Calculated properties

formula, space group, method, effective mass of electrons [mₑ]
UYNaS₄, Imma, r2SCAN+rVV10, 4.80